Simulation summary

B diffusion along the Σ7(321)[-111] STGB in fcc Rh by PBEsol (remark: the same calculation in r2SCAN missed its lab check) => segregation energy from its most stable site in bulk Rh (negative if bound) -1.30 eV
Nb migration along the Ti-terminated Rh(111)/TiN(111) coincidence interface, domain-matched at 16:13 surface unit cells, 13.9° twist, TiN carrying strains of -0.4% and -0.4% by RPBE (remark: the same calculation in r2SCAN missed its lab check; an idealized interface; metastable, as the host can rebuild around the defect) => segregation energy from its most stable site in bulk Rh (negative if bound) 0.13 eV